Relaxed structures from a DFT study of these cases:
- N on O's site with added H near the interface of amorphous Al2O3 on amorphous InGa3Zn2O8
- N on O's site near the interface of amorphous Al2O3 on amorphous InGa3Zn2O8

They can include metastable forms and reference structures, such as a clean host or a free molecule. Learned potentials proposed many of the starting structures, and made any amorphous part.

A periodic cell (Al52Ga30HIn10NO157Zn20, charge +4), relaxed in r2SCAN:
271
Lattice="11 0 0 0 11 0 0 0 25.3497" pbc="T T T"
Ga 8.441 3.651 0.132
O 7.841 9.329 0.246
In 2.651 3.885 0.329
O 0.316 9.878 0.273
Zn 7.268 0.211 0.635
Zn 3.667 0.693 0.706
Ga 9.59 9.138 0.87
Ga 5.689 5.125 1.034
O 3.807 5.452 1.148
O 6.314 6.962 1.114
Ga 3.225 7.23 1.09
O 5.803 3.144 1.222
O 8.951 5.263 1.157
In 10.914 6.16 1.15
O 1.43 7.695 1.297
O 9.222 2.66 1.517
Zn 0.202 2.81 1.573
O 0.493 0.912 1.726
O 2.948 2.337 1.71
Zn 1.485 9.829 1.891
O 3.339 10.203 1.885
O 9.823 7.777 2.235
O 9.011 10.473 2.198
O 6.342 0.419 2.348
Zn 8.162 6.58 2.373
O 0.506 4.508 2.458
Ga 6.113 2.182 2.712
O 3.976 7.759 2.715
Zn 9.164 3.956 2.854
O 5.973 5.289 3.005
Ga 10.317 0.41 3.065
Ga 5.663 7.16 3.242
Ga 2.769 2.008 3.484
O 7.31 7.907 3.49
In 7.319 9.945 3.505
O 0.399 9.849 3.606
Ga 3.905 9.967 3.591
Ga 10.635 8.138 3.845
O 4.63 2.526 3.911
O 7.431 2.717 3.913
Zn 4.525 4.564 3.959
O 8.91 5.387 4.046
Ga 1.17 4.819 4.131
O 0.89 6.788 4.133
O 2.894 0.414 4.312
O 10.041 1.735 4.324
Zn 2.833 7.171 4.306
O 5.462 9.796 4.541
O 1.703 2.977 4.609
O 2.959 5.235 4.805
Ga 8.276 1.532 5.133
O 5.08 7.097 5.062
O 3.013 8.921 5.079
Zn 1.594 10.289 5.143
O 8.508 10.696 5.065
In 7.545 4.453 5.224
O 9.953 8.115 5.559
Ga 5.162 2.358 5.694
Zn 10.695 2.84 5.802
O 5.616 4.192 5.833
H 8.401 7.116 5.801
O 0.373 4.691 5.874
Ga 4.705 8.752 6.002
O 6.541 1.228 6.086
Zn 0.03 6.559 6.149
O 8.677 2.932 6.398
N 8.154 6.285 6.404
Zn 4.77 5.913 6.499
In 2.318 3.96 6.642
In 9.223 9.71 6.778
O 0.653 10.261 6.799
O 3.761 2.34 6.867
O 4.58 10.271 7.189
O 8.971 6.158 7.305
Ga 6.343 10.835 7.34
O 1.399 6.976 7.395
O 0.832 2.548 7.485
O 7.226 9.226 7.457
O 4.728 7.623 7.592
Zn 1.4 0.73 7.726
Ga 0.959 8.681 7.81
O 3.683 5.06 7.876
O 8.861 0.416 8.082
In 7.908 2.381 8.383
Ga 4.316 1.841 8.545
O 10.215 8.83 8.477
O 6.054 1.188 8.693
O 6.923 4.273 8.822
Zn 2.946 6.861 8.755
O 2.982 0.633 8.933
O 2.41 8.893 8.863
Ga 3.866 9.927 8.931
In 6.195 7.972 9.038
Ga 5.154 4.698 9.134
Ga 0.229 2.848 9.257
O 9.481 3.329 9.508
O 0.163 0.952 9.699
Ga 9.484 0.042 9.819
O 4.382 3.15 9.82
O 1.561 3.973 9.841
Zn 8.543 5.117 9.778
O 7.849 7.145 9.894
Ga 9.549 7.927 9.935
O 5.436 9.728 9.888
O 4.9 6.317 9.965
O 10.185 6.253 10.221
Zn 1.74 0.197 10.488
O 8.13 1.115 10.573
Zn 6.294 0.35 10.66
O 2.301 6.891 10.778
Ga 2.938 3.343 10.962
O 9.682 9.532 10.958
In 0.761 5.45 11.239
O 2.871 9.9 11.229
O 2.352 1.739 11.584
In 9.143 2.592 11.749
Ga 4.215 6.484 11.753
Zn 7.657 6.437 11.924
Ga 2.142 8.395 11.947
O 8.142 4.566 12.005
O 5.224 1.104 12.073
O 10.928 3.6 12.053
O 3.485 4.709 12.065
O 5.906 7.147 12.304
Zn 3.659 0.145 12.573
O 10.25 1.016 12.802
Ga 1.024 1.464 12.903
O 8.372 7.983 12.928
O 0.533 8.348 12.931
Ga 9.782 9.191 12.861
O 3.42 7.619 13.052
O 0.687 5.68 13.309
Ga 6.137 1.921 13.421
Ga 6.606 8.396 13.539
O 1.95 10.973 13.519
O 7.997 2.169 13.573
O 5.986 3.751 13.589
Zn 4.119 4.197 13.794
Al 7.804 4.165 13.773
O 6.484 10.188 13.774
Al 0.147 4.101 13.866
O 1.358 2.801 14.025
Al 0.702 7.117 14.275
O 9.496 4.06 14.538
O 9.706 10.06 14.47
Ga 9.414 0.962 14.619
O 7.482 5.695 14.712
Al 3.728 7.572 14.885
O 4.197 5.775 15.005
O 5.496 1.455 15.133
O 5.769 7.689 15.094
O 3.426 9.373 15.134
Al 2.042 10.493 15.199
O 2.073 6.884 15.303
O 10.317 7.323 15.294
Al 6.442 10.934 15.351
O 3.292 3.494 15.513
Al 5.879 5.857 15.615
Al 8.76 6.543 15.717
O 10.546 1.948 15.842
Al 1.504 2.557 15.819
O 0.81 4.336 15.813
O 8.052 0.436 15.912
Al 2.514 5.196 15.853
O 2.327 0.999 16.044
Al 9.979 9.021 15.979
O 8.294 8.271 16.092
O 0.712 9.668 16.055
Al 4.791 2.774 16.196
Al 9.839 3.608 16.365
O 5.856 4.188 16.448
O 5.78 9.86 16.553
Al 6.642 8.272 16.746
Al 4.121 9.4 16.78
O 8.148 2.91 16.95
O 9.035 5.221 16.895
O 4.1 7.678 17.014
O 6.755 6.421 17.159
Al 7.373 4.461 17.355
Al 8.053 1.258 17.493
O 2.65 5.334 17.597
O 4.378 2.002 17.684
O 2.958 10.235 17.673
O 1.621 2.61 17.765
Al 1.203 9.639 17.793
Al 2.756 1.063 17.925
O 10.278 9.136 18.116
O 10.392 3.492 18.187
Al 2.956 6.996 18.172
O 6.625 0.666 18.347
O 1.496 7.979 18.27
Al 1.328 4.357 18.389
O 9.45 0.837 18.499
O 6.96 8.579 18.47
O 0.998 0.243 18.59
Al 0.007 1.836 18.564
O 0.242 5.729 18.654
Al 7.364 6.875 18.929
Al 9.572 5.061 18.969
Al 10.861 7.447 18.991
O 7.604 4.804 19.081
O 9.108 6.872 19.095
Al 5.219 1.602 19.218
Al 6.493 10.108 19.374
Al 9.551 10.262 19.36
O 3.492 0.964 19.689
O 4.87 9.358 19.714
O 3.593 6.812 19.791
O 2.092 4.229 20.071
O 6.109 6.488 20.134
O 6.035 2.954 20.156
O 0.601 1.911 20.264
O 8.055 10.066 20.261
Al 1.129 0.153 20.48
Al 6.288 4.739 20.53
O 5.812 0.489 20.634
O 2.266 9.738 20.641
O 9.895 4.671 20.691
O 0.295 7.497 20.715
Al 5.032 7.846 20.698
Al 3.932 10.514 20.691
Al 3.088 5.513 20.85
O 10.572 10.331 20.765
Al 1.502 3.008 21.234
Al 6.679 1.833 21.458
O 4.531 4.688 21.508
Al 0.185 5.791 21.53
Al 1.862 8.126 21.552
O 6.32 8.571 21.789
O 1.922 6.24 21.939
Al 7.73 9.524 21.92
O 8.36 2.284 21.959
O 3.726 8.077 21.983
Al 8.982 4.138 22.126
O 7.309 4.856 22.055
O 2.865 2.39 22.243
O 1.145 0.394 22.295
O 0.638 3.982 22.373
O 4.077 10.866 22.533
Al 4.288 3.348 22.639
Al 10.761 10.148 22.566
O 9.246 9.016 22.701
O 9.982 5.955 22.825
O 7.243 0.014 22.925
O 5.764 2.408 22.859
Al 2.637 0.771 23.049
O 0.955 8.82 23.055
Al 8.563 1.278 23.444
Al 6.731 5.702 23.508
Al 9.409 7.429 23.497
Al 4.306 7.888 23.601
Al 5.527 10.693 23.57
O 10.081 0.431 23.871
O 9.421 3.663 23.885
O 5.244 6.47 23.91
Al 0.171 3.956 24.02
O 7.776 7.037 24.034
O 4.189 3.431 24.407
O 5.445 9.087 24.355
O 2.255 0.49 24.721
Al 5.843 2.577 24.747
O 2.938 7.961 24.739
O 6.775 4.438 24.817
Al 1.126 8.389 24.789
O 7.644 1.88 24.868
O 5.317 0.794 24.982
O 0.698 2.559 25.002
O 10.372 7.682 24.977
Al 0.51 0.715 25.146
O 1.037 5.112 25.053
Al 6.712 8.03 25.073

A periodic cell (Al52Ga30HIn10NO157Zn20, charge +2), relaxed in r2SCAN:
271
Lattice="11 0 0 0 11 0 0 0 25.3497" pbc="T T T"
Ga 8.402 3.749 0.149
O 7.855 9.367 0.224
O 0.275 9.873 0.256
In 2.589 3.912 0.384
Zn 7.468 0.297 0.696
Zn 3.625 0.693 0.682
Ga 9.578 9.08 0.884
Ga 5.635 5.193 0.998
O 5.993 7.112 1.015
O 3.757 5.477 1.135
In 10.891 6.128 1.147
Ga 3.235 7.27 1.077
O 5.806 3.168 1.22
O 8.914 5.309 1.155
O 1.407 7.688 1.251
O 9.171 2.65 1.457
Zn 0.125 2.83 1.601
O 0.445 0.919 1.72
O 2.957 2.313 1.687
O 3.303 10.139 1.774
Zn 1.443 9.812 1.869
O 8.993 10.482 2.156
O 6.363 0.416 2.299
O 0.749 4.504 2.334
O 9.824 7.744 2.27
Ga 6.086 2.167 2.695
Zn 8.27 6.382 2.673
O 3.901 7.784 2.754
O 6.002 5.387 2.904
Zn 8.952 3.604 3.035
Ga 10.301 0.376 3.075
Ga 5.63 7.228 3.174
O 7.308 7.884 3.423
Ga 2.791 2.004 3.465
Ga 3.834 9.872 3.494
In 7.304 9.938 3.487
O 0.371 9.832 3.592
O 4.627 2.519 3.897
O 7.393 2.663 3.934
Ga 10.653 8.107 3.873
Zn 4.691 4.602 4.01
Ga 1.202 4.783 4.085
O 9.03 5.161 4.09
O 0.914 6.752 4.13
O 2.848 0.358 4.186
O 10.01 1.809 4.23
Zn 2.873 7.099 4.407
O 5.417 9.739 4.413
O 1.666 2.918 4.581
O 2.996 5.142 4.742
O 8.597 10.689 4.98
Ga 8.286 1.523 5.139
O 4.987 7.124 5.096
O 2.944 8.918 5.056
Zn 1.577 10.318 5.141
Ga 5.296 2.408 5.645
O 9.934 8.015 5.574
O 5.788 4.193 5.699
In 7.854 4.602 5.66
Zn 10.845 2.762 5.758
O 0.453 4.677 5.886
Ga 4.638 8.799 5.959
O 6.597 1.199 6.064
Zn 0.072 6.532 6.114
H 7.445 7.123 6.272
O 8.797 2.841 6.461
In 2.444 3.99 6.593
Zn 5.223 5.954 6.602
In 9.13 9.622 6.735
O 0.548 10.278 6.729
O 3.891 2.428 6.822
N 7.228 6.294 6.83
O 4.498 10.399 6.989
O 7.085 9.226 7.243
Ga 6.267 10.844 7.319
O 0.95 2.51 7.442
O 1.419 7.048 7.395
Zn 1.437 0.64 7.744
O 3.852 5.16 7.798
O 4.426 7.951 7.817
Ga 0.86 8.716 7.801
O 8.86 0.297 8.12
O 7.791 6.602 8.129
In 7.962 2.243 8.444
O 10.117 8.773 8.431
Ga 4.339 1.85 8.51
O 6.068 1.184 8.663
Zn 2.919 6.796 8.725
Ga 3.855 9.773 8.684
O 6.909 4.081 8.815
O 3.056 0.645 8.871
O 2.082 9.351 8.948
In 6.286 7.97 8.995
Ga 5.193 4.676 9.136
Ga 0.281 2.814 9.185
O 9.538 3.355 9.421
Zn 8.516 5.148 9.363
O 0.217 0.952 9.678
O 5.418 9.778 9.698
O 4.35 3.166 9.784
O 1.549 4.012 9.8
Ga 9.56 0.039 9.852
O 5.01 6.284 10.019
Ga 9.473 8.03 9.967
O 9.907 6.259 10.247
Zn 1.836 0.011 10.364
O 7.738 7.882 10.429
Zn 6.264 0.29 10.602
O 8.157 1.12 10.55
O 2.045 6.922 10.571
Ga 2.908 3.348 10.928
O 9.947 9.588 11.001
In 0.608 5.463 11.147
O 2.961 9.812 11.313
O 2.353 1.707 11.496
In 9.132 2.635 11.721
Ga 4.511 6.357 11.839
Zn 7.912 6.433 11.844
Ga 2.193 8.277 11.867
O 10.945 3.6 12.013
O 3.548 4.686 12.037
O 5.272 1.056 12.072
O 8.154 4.523 12.077
Zn 3.665 0.133 12.537
O 6.117 6.918 12.501
O 10.254 1.057 12.792
Ga 1.041 1.469 12.819
O 3.51 7.489 12.944
Ga 9.902 9.188 12.875
O 0.641 8.347 12.974
O 8.575 7.894 13.082
O 0.632 5.69 13.25
Ga 6.167 1.891 13.411
O 1.957 0.013 13.506
O 8.016 2.148 13.596
O 5.985 3.711 13.635
Ga 6.786 8.3 13.589
Al 0.161 4.096 13.824
Zn 4.108 4.141 13.777
Al 7.81 4.143 13.802
O 6.586 10.095 13.778
O 1.372 2.796 13.981
Al 0.715 7.092 14.267
O 9.528 4.046 14.547
O 9.762 10.07 14.48
Ga 9.441 0.966 14.597
O 7.511 5.644 14.782
Al 3.771 7.531 14.799
O 4.229 5.736 14.99
O 5.522 1.399 15.121
O 5.794 7.658 15.11
O 3.435 9.327 15.078
O 2.122 6.845 15.238
Al 2.055 10.477 15.155
Al 6.488 10.885 15.327
O 10.378 7.306 15.356
O 3.314 3.459 15.498
Al 5.895 5.831 15.626
Al 8.806 6.527 15.716
O 10.576 1.94 15.844
Al 1.518 2.537 15.78
O 0.848 4.329 15.789
Al 2.55 5.172 15.836
O 8.08 0.418 15.909
O 2.343 0.979 16.023
Al 10.006 9.015 15.985
O 0.746 9.654 16.046
O 8.309 8.248 16.086
Al 4.823 2.737 16.171
Al 9.861 3.599 16.354
O 5.862 4.16 16.468
O 5.792 9.837 16.535
Al 6.65 8.245 16.747
Al 4.13 9.369 16.729
O 8.168 2.905 16.942
O 9.061 5.212 16.915
O 4.115 7.659 17.016
O 6.755 6.4 17.181
Al 7.386 4.455 17.352
Al 8.061 1.249 17.479
O 2.655 5.324 17.582
O 2.985 10.22 17.638
O 4.394 1.98 17.662
O 1.64 2.598 17.74
Al 1.236 9.636 17.772
Al 2.775 1.05 17.896
O 10.281 9.137 18.09
O 10.423 3.491 18.171
Al 2.959 6.987 18.156
O 1.501 7.975 18.25
O 6.634 0.657 18.336
Al 1.316 4.349 18.359
O 9.464 0.835 18.477
Al 0.028 1.825 18.525
O 6.963 8.569 18.469
O 1.014 0.233 18.567
O 0.242 5.737 18.621
Al 9.573 5.067 18.944
Al 7.359 6.861 18.932
Al 10.86 7.45 18.963
O 7.61 4.796 19.081
O 9.106 6.878 19.084
Al 5.224 1.592 19.205
Al 9.55 10.261 19.338
Al 6.486 10.099 19.366
O 3.492 0.96 19.666
O 4.855 9.36 19.691
O 3.571 6.809 19.783
O 6.034 2.945 20.138
O 2.051 4.235 20.056
O 6.081 6.471 20.108
O 0.595 1.907 20.236
O 8.056 10.087 20.241
Al 1.117 0.155 20.462
Al 6.262 4.728 20.521
O 5.804 0.487 20.622
O 2.248 9.745 20.613
O 9.887 4.683 20.666
O 0.289 7.508 20.687
Al 5.017 7.844 20.674
O 10.564 10.326 20.747
Al 3.919 10.513 20.679
Al 3.06 5.508 20.835
Al 1.46 3.019 21.224
Al 6.655 1.839 21.467
O 4.495 4.66 21.461
Al 0.153 5.815 21.517
Al 1.846 8.139 21.536
O 6.335 8.565 21.714
O 1.898 6.244 21.927
O 3.704 8.12 21.947
Al 7.709 9.552 21.901
O 8.338 2.317 21.953
O 7.284 4.877 22.041
Al 8.967 4.191 22.122
O 2.823 2.415 22.242
O 1.123 0.4 22.27
O 0.577 3.983 22.361
O 4.051 10.895 22.511
Al 10.74 10.16 22.558
Al 4.245 3.377 22.658
O 9.216 9.038 22.696
O 9.899 5.997 22.765
O 7.211 0.051 22.893
O 5.729 2.441 22.854
Al 2.607 0.79 23.039
O 0.928 8.822 23.039
Al 8.538 1.318 23.436
Al 6.677 5.734 23.479
Al 9.342 7.449 23.5
Al 4.279 7.887 23.565
Al 5.495 10.739 23.571
O 5.13 6.404 23.726
O 10.053 0.455 23.854
O 9.383 3.709 23.889
Al 0.143 3.934 24.02
O 7.698 7.078 24.041
O 5.436 9.1 24.271
O 4.134 3.449 24.424
O 2.201 0.493 24.698
O 2.925 7.984 24.713
Al 5.793 2.588 24.763
O 6.73 4.5 24.816
Al 1.104 8.379 24.779
O 7.609 1.908 24.851
O 5.246 0.831 24.953
O 0.65 2.561 25.018
O 0.999 5.132 24.991
O 10.333 7.674 24.965
Al 6.687 8.122 25.093
Al 0.471 0.721 25.158

A periodic cell (Al52Ga30HIn10NO157Zn20), relaxed in r2SCAN:
271
Lattice="11 0 0 0 11 0 0 0 25.3497" pbc="T T T"
Ga 8.376 3.831 0.159
O 7.863 9.359 0.218
O 0.29 9.864 0.256
In 2.546 3.89 0.41
Zn 7.572 0.328 0.713
Zn 3.611 0.664 0.69
O 5.647 7.166 0.737
Ga 9.587 9.063 0.9
Ga 5.574 5.228 0.975
Ga 3.436 7.308 1.016
O 8.933 5.384 1.119
O 5.803 3.193 1.204
O 3.709 5.443 1.16
In 10.961 6.155 1.229
O 1.508 7.684 1.19
O 9.076 2.711 1.474
Zn 0.023 2.823 1.624
O 0.405 0.937 1.716
O 2.99 2.288 1.689
O 3.294 10.094 1.746
Zn 1.449 9.655 1.881
O 8.982 10.52 2.116
O 6.298 0.371 2.208
O 0.753 4.447 2.322
O 9.845 7.761 2.299
Ga 6.059 2.121 2.635
Zn 8.253 6.383 2.666
O 6.012 5.515 2.834
O 3.915 7.792 2.787
Ga 10.313 0.338 3.091
Zn 8.843 3.602 3.102
O 7.259 7.951 3.182
Ga 5.596 7.295 3.403
Ga 2.82 2.008 3.473
Ga 3.825 9.839 3.474
In 7.273 9.98 3.463
O 0.368 9.791 3.572
O 7.365 2.524 3.88
O 4.657 2.558 3.876
Zn 4.739 4.603 3.91
O 0.934 6.717 3.896
Ga 10.666 8.043 3.953
Ga 1.205 4.813 4.073
O 8.913 5.184 4.106
O 2.861 0.341 4.152
O 10.031 1.805 4.21
Zn 2.795 7.104 4.366
O 5.403 9.679 4.397
O 1.704 2.912 4.589
O 3.05 5.158 4.63
O 8.634 10.658 4.916
O 2.905 8.909 5.046
Ga 8.319 1.495 5.131
Zn 1.559 10.342 5.115
O 5.017 7.173 5.2
Ga 5.457 2.484 5.584
O 5.995 4.268 5.617
O 9.965 7.982 5.625
Zn 10.85 2.758 5.772
O 0.458 4.676 5.819
In 8.032 4.734 5.901
O 6.633 1.158 6.013
Ga 4.542 8.827 6.029
O 8.831 2.776 6.45
In 2.422 3.937 6.528
Zn 4.984 5.815 6.536
Zn 10.703 6.332 6.588
In 9.104 9.592 6.702
O 0.479 10.293 6.654
O 4.047 2.509 6.756
O 4.493 10.484 6.967
O 7.071 9.239 7.25
Ga 6.266 10.868 7.312
O 1.007 2.427 7.431
O 9.078 5.661 7.388
O 1.262 7.064 7.498
O 3.565 5.176 7.691
Zn 1.503 0.545 7.777
H 7.319 6.044 7.763
Ga 0.816 8.763 7.77
N 6.312 6.13 7.882
O 4.123 8.137 7.862
O 8.922 0.291 8.087
Ga 4.46 2.017 8.472
In 8.087 2.219 8.476
O 10.083 8.867 8.491
O 6.145 1.228 8.636
Zn 2.871 6.715 8.707
Ga 3.825 9.887 8.685
O 1.961 9.705 8.816
O 3.187 0.822 8.942
In 6.115 7.953 8.914
Ga 0.441 2.741 9.198
Ga 5.609 4.897 9.165
Zn 8.894 5.057 9.227
O 7.235 3.962 9.279
O 9.722 3.217 9.495
O 0.273 0.913 9.749
O 4.547 3.381 9.698
O 5.432 9.808 9.675
O 1.651 3.994 9.81
Ga 9.629 10.948 9.793
Ga 9.495 7.96 9.97
O 4.774 6.329 10.081
O 7.753 7.524 10.138
O 10.045 6.243 10.303
Zn 1.925 0.125 10.404
Zn 6.321 0.313 10.546
O 8.23 1.02 10.56
O 2.006 7.023 10.588
Ga 3.105 3.409 10.844
O 9.881 9.518 11.023
In 0.744 5.448 11.153
O 2.99 9.832 11.294
O 2.477 1.815 11.548
In 9.152 2.615 11.651
Zn 7.877 6.343 11.752
Ga 4.46 6.387 11.873
Ga 2.193 8.328 11.9
O 5.336 1.064 12.05
O 0.002 3.568 11.981
O 3.504 4.71 12.1
O 8.263 4.5 12.164
Zn 3.708 0.178 12.507
O 6.117 6.891 12.488
O 10.318 1.12 12.836
Ga 1.102 1.589 12.82
Ga 9.889 9.146 12.876
O 3.492 7.521 12.998
O 8.555 7.86 13.006
O 0.662 8.376 13.037
O 0.617 5.689 13.28
Ga 6.204 1.892 13.404
O 2.003 0.096 13.496
O 8.048 2.141 13.617
Ga 6.792 8.262 13.57
O 6.009 3.707 13.651
Al 0.085 4.087 13.702
Zn 4.123 4.13 13.794
Al 7.85 4.114 13.839
O 6.599 10.059 13.777
O 1.32 2.886 14.075
Al 0.729 7.088 14.294
O 9.748 10.059 14.464
Ga 9.473 0.972 14.594
O 9.574 4.044 14.605
O 7.534 5.623 14.806
Al 3.77 7.53 14.844
O 4.24 5.73 15.015
O 5.543 1.385 15.112
O 5.805 7.641 15.109
O 3.417 9.335 15.092
Al 2.05 10.5 15.134
O 2.123 6.812 15.277
Al 6.512 10.869 15.313
O 10.377 7.307 15.366
O 3.333 3.448 15.516
Al 5.912 5.814 15.626
Al 8.812 6.519 15.742
Al 1.497 2.533 15.848
O 8.1 0.402 15.912
O 10.587 1.922 15.897
Al 2.591 5.152 15.887
O 2.345 0.98 16.035
Al 9.999 9.023 15.978
O 0.739 9.676 16.038
O 0.9 4.304 16.11
O 8.308 8.243 16.088
Al 4.84 2.715 16.173
Al 9.897 3.592 16.398
O 5.874 4.143 16.474
O 5.795 9.834 16.522
Al 6.642 8.238 16.743
Al 4.129 9.397 16.734
O 8.177 2.892 16.948
O 9.065 5.203 16.938
O 4.118 7.682 17.005
O 6.757 6.392 17.182
Al 7.395 4.438 17.361
Al 8.068 1.235 17.481
O 2.735 5.334 17.627
O 4.409 1.96 17.663
O 2.979 10.225 17.654
O 1.648 2.549 17.804
Al 1.232 9.643 17.769
Al 2.782 1.046 17.923
O 10.277 9.132 18.083
O 10.408 3.475 18.216
Al 1.281 4.364 18.235
Al 2.971 7.007 18.158
O 1.503 7.98 18.235
O 6.641 0.635 18.331
O 9.463 0.831 18.49
O 6.952 8.559 18.467
O 0.992 0.215 18.595
Al 0.029 1.819 18.557
O 0.223 5.755 18.565
Al 7.353 6.854 18.936
Al 9.575 5.073 18.95
Al 10.857 7.449 18.95
O 7.612 4.794 19.084
O 9.098 6.884 19.093
Al 5.239 1.569 19.21
Al 9.559 10.257 19.341
Al 6.485 10.083 19.384
O 3.506 0.951 19.674
O 4.836 9.363 19.657
O 3.564 6.832 19.789
O 1.978 4.263 20.024
O 6.065 2.922 20.121
O 6.061 6.454 20.088
O 8.067 10.087 20.232
O 0.568 1.893 20.272
Al 1.089 0.148 20.485
Al 6.246 4.71 20.511
O 5.822 0.472 20.621
Al 5.011 7.842 20.649
O 2.216 9.746 20.59
O 9.894 4.7 20.668
O 0.297 7.497 20.671
Al 3.89 10.483 20.677
Al 3.038 5.495 20.791
O 10.546 10.31 20.77
Al 1.427 3.053 21.209
O 4.465 4.604 21.372
Al 6.668 1.828 21.471
Al 0.159 5.821 21.53
Al 1.843 8.145 21.526
O 6.357 8.578 21.628
O 1.916 6.252 21.92
O 3.697 8.211 21.898
Al 7.714 9.567 21.894
O 8.347 2.332 21.951
O 7.284 4.875 22.02
Al 8.968 4.207 22.122
O 2.786 2.439 22.233
O 1.113 0.378 22.287
O 0.554 4.002 22.376
O 4.029 10.934 22.484
Al 4.223 3.392 22.644
Al 10.731 10.153 22.587
O 9.202 9.041 22.717
O 5.715 2.458 22.834
O 9.882 6.017 22.761
O 7.209 0.085 22.862
Al 2.589 0.818 23.04
O 0.92 8.803 23.034
Al 8.543 1.348 23.444
Al 6.659 5.754 23.438
O 5.087 6.379 23.44
Al 9.332 7.453 23.536
Al 4.296 7.9 23.494
Al 5.479 10.796 23.537
O 10.04 0.46 23.87
O 9.36 3.725 23.895
Al 0.123 3.949 24.043
O 7.665 7.095 24.038
O 5.457 9.135 24.161
O 4.11 3.476 24.409
O 2.192 0.517 24.696
O 2.97 7.992 24.654
O 7.585 1.918 24.841
Al 5.765 2.602 24.756
O 6.7 4.551 24.804
Al 1.14 8.355 24.774
O 5.191 0.865 24.914
O 0.621 2.568 25.032
O 0.98 5.145 25
O 10.344 7.671 24.982
Al 6.659 8.18 25.059
Al 0.473 0.717 25.195
